Computed values

compound  system  functional  remark  result
SiO2 on a Si(001) substrate (model #2)  Si dangling bond (backed by three Si, a model of the Pb1 centre) near the interface, 1.1 Å into the Si from interface 2, total charge 0, reaction: Si-H → H in one of that atom's back bonds  r2SCAN + harmonic transition-state theory  one path at one site in one model; the bonds that change differ from those named; an end point may not be fully relaxed; more than one step, with one saddle converged; the path dips below its end; only H's modes are counted; no tunnelling; the same calculation in HSE06 missed its lab check  ratio of reverse rate constants for H and D, kr(H)/kr(D), at 125 °C 1.6; ratio of reverse rate constants for H and D, kr(H)/kr(D), at 400 °C 1.5
the reaction CH3C(CH3)N* → CH3C(CH2)N* + H* on Al-terminated Al3Ta(110)  -  harmonic transition-state theory on optB88-vdW//rev-vdW-DF2  the same calculation in rev-vdW-DF2 missed its lab check on barriers  200 °C forward rate constant, log10(k/s⁻¹) 2.3; 300 °C forward rate constant, log10(k/s⁻¹) 3.9; 400 °C forward rate constant, log10(k/s⁻¹) 5.1; lg(k_rev/s⁻¹) at 300 °C, site-normalised, unit coverages 9.2